At the DFT (r2SCAN) level, Hf10Ti20N39F [Amm2] (no spin) shows a volume per atom of 10.3 Å^3/atom.
At the DFT (r2SCAN) level, Cu2ZnSnSe2S2 [Pmn21] shows a density ρ of 5.17 g cm⁻³, an E_compound − E_competing phases of 21 meV per atom and a cohesive energy per atom of 3.44 eV atom⁻¹.
At the DFT (r2SCAN) level, the (100) face of Al3SeS3 [I-43m] shows a r2SCAN-calculated energy of nondissociative adsorption of H2O of -0.70 eV.
According to hybrid DFT (HSE06), LaMo2SbO9 [C2/c] has a magnetic moment per atom of 0.00 μ_B/atom.
At the DFT (r2SCAN) level, Y2RhGa [Fm-3m] shows a formation energy from the elements of -0.72 eV atom⁻¹.
According to r2SCAN0, MnSn8Ge7F48 [Fmmm] has a formation energy from the elements of -2.59 eV atom⁻¹.
At the r2SCAN+rVV10 level, InAlSb2 [I-42d] shows a density ρ of 5.05 g cm⁻³, an E_compound − E_competing phases of -2 meV per atom and a cohesive energy per atom of 3.22 eV atom⁻¹.
At the r2SCAN+rVV10 level, Co3Ta4Se12 [P-1] shows a B_0 of 41 GPa.
According to DFT (r2SCAN), the (100) face of Ag2HgGeO4 [Fmm2] has a surface formation energy of 0.45 J/m².
At the DFT (r2SCAN) level, Ti2MoGe6 [C222] shows a formation energy from the elements of -0.30 eV atom⁻¹.
According to DFT (r2SCAN), the (001) face of Zr4BN2 [C2/m] (remark: on (001), nearest to Zr) has an E_a(H2O* dissociation, r2SCAN) of 0.05 eV and a DFT-r2SCAN transition-state energy for bond cleavage in H2O of -0.962 eV.
At the the study of adsorption in the RPA (on RPBE's orbitals and structures) level, the (001) face of Ba2Ag4Cd5 [Fmmm] shows an E_top − E_other for CO (RPA, most favorable other site) of -0.34 eV.
According to DFT (r2SCAN), Sc3Zr2N4 [C2/m] has a formation energy from the elements of -1.86 eV atom⁻¹.
According to DFT (LDA), Ti4ZnGe7 [I-4m2] has a G-modulus of 93 GPa and a Young modulus of 225 GPa.
At the DFT (r2SCAN) level, Sc3TiO6 [R-3] (remark: the magnetic order is undecided) shows a maximum magnetic moment on an individual atom of 0.67 Bohr magnetons, a saturation magnetic polarisation J_s of 0.10 T and a ferromagnetic stabilization energy relative to the lowest competing magnetic order of 0.0 meV per magnetic atom.
At the DFT (r2SCAN) level, Ba2Zn3Ge5 [P-4m2] shows a volume per atom of 22.2 Å^3/atom.